DFT results

Within r2SCAN meta-GGA, V2HfC (space group P4/nmm) is found to have a shear modulus of 83 GPa and a Young's modulus of 215 GPa.

AlGe3N5 (space group P63/m) was studied in r2SCAN meta-GGA, where its theoretical least direct gap equals 2.25 eV.

Within r2SCAN meta-GGA, Sr4S3 (space group P4/mmm) (remark: the magnetic order is undecided) is found to have a largest atomic moment of 0.04 μB, a magnetisation of 0.01 T and a size of the spin polarisation at Fermi level of 13 %.

Within r2SCAN meta-GGA, InCo8Fe7 (space group Pm-3m) is found to have a density of 8.55 g/cm³, an energy above competing phases of 41 meV/atom, a cohesive energy of 4.71 eV/atom and a states at Fermi level of 0.23 per eV per atom.

Within r2SCAN meta-GGA, AgZn3O4 (space group P42/mnm) is found to have a magnetic moment of 0.0 μB/atom.

PbTl5Si3 (space group R3m) was studied in r2SCAN meta-GGA, where its volume equals 30 Å³/atom.

Ge2TcO6 (space group Pbcn) was studied in HSE06 hybrid DFT, where its theoretical band gap equals 3.0 eV.

Pd13Co2Ti5 (space group P4/m) (double counting: fixed, bands: pbesol, kelvin: 600) was studied in PBEsol+DMFT at 600 K with a fixed double counting, paramagnetic, where its paramagnet's gap by DMFT equals 0.0 eV, its mass enhancement by DMFT equals 1.56, its electronic heat capacity coefficient γ by DMFT, per formula unit equals 32.5 mJ/(mol K²), its paramagnet's largest lasting local moment along one axis by DMFT equals 0.48 μB and its largest instantaneous local moment along one axis by DMFT equals 1.61 μB.

Within r2SCAN meta-GGA, VAl3C3 (space group P63/mmc) is found to have a magnetic moment of 0.0 μB/atom.

Within r2SCAN meta-GGA, Zn2PtSc (space group Fm-3m) is found to have a formation energy of -0.7 eV/atom.

Within r2SCAN meta-GGA, Ta4N (space group C2/m) is found to have a formation energy of -0.6 eV/atom.

Ru3O8 (space group P21/c) was studied in r2SCAN meta-GGA, where its density equals 6.06 g/cm³, its energy above competing phases equals 51 meV/atom, its cohesive energy equals 4.72 eV/atom and its states at Fermi level equals 0.25 per eV per atom.

Au2CdGeTe4 (space group I-42m) was studied in r2SCAN meta-GGA, where its density equals 7.15 g/cm³, its energy above competing phases equals 66 meV/atom, its cohesive energy equals 2.76 eV/atom and its states at Fermi level equals 0.05 per eV per atom.

Ba3B2 (space group I4/mmm) was studied in r2SCAN meta-GGA, where its formation energy equals 0.0 eV/atom.

Within r2SCAN+rVV10, MoTaHfSe6 (space group P3) (remark: the magnetic order is undecided) is found to have a magnetic moment of 0.0 μB/atom.

MoYSbO7 (space group P2/c) was studied in r2SCAN+rVV10, where its theoretical least direct gap equals 3.61 eV.

RuSbTe4 (space group P2/m) (no spin) was studied in r2SCAN+rVV10, where its density equals 7.23 g/cm³, its cohesive energy equals 3.44 eV/atom and its states at Fermi level equals 0.337 per eV per atom.

copper cobaltite (space group I41/amd) was studied in r2SCAN+U, where its shear modulus equals 90 GPa and its Young's modulus equals 237 GPa.

Within DFT (PBEsol), Fe2YGe2 (space group I4/mmm) is found to have a bulk modulus of 135 GPa.

ramsdellite MnO2 (space group Pnma) was studied in r2SCAN meta-GGA, where its shear modulus equals 87 GPa and its Young's modulus equals 219 GPa.

AlIr4MnB2 (space group R-3m) was studied in r2SCAN meta-GGA, where its magnetic moment equals 0.0 μB/atom.

Within PET-MAD, harmonic, on a structure that the potential relaxed and DFT didn't, B2SeS2 (space group C2/c) is found to have a lowest optical phonon at Γ (negative if imaginary) by a learned potential of 27 cm⁻¹, a highest phonon at Γ without the LO shift by a learned potential of 806 cm⁻¹, a lowest phonon among the waves that double the cell (negative if imaginary) by a learned potential of 19 cm⁻¹, a most imaginary phonon (negative, or 0 if there is none) by a learned potential of 0 cm⁻¹, a top of the phonon spectrum by a learned potential of 806 cm⁻¹ and a mean phonon frequency by a learned potential of 404 cm⁻¹.

Within r2SCAN meta-GGA, VScN2 (space group I41/amd) is found to have a bulk modulus of 237 GPa.

Within r2SCAN+rVV10, chromium arsenide (space group P4/nmm) (remark: the magnetic order is undecided) is found to have a magnetic moment of 0.0 μB/atom. As measured, CrAs (zincblende, F-43m) has a saturation moment per atom of 1.5 μB (film, 300 K, epitaxial on GaAs(001), field in plane, SQUID magnetometry).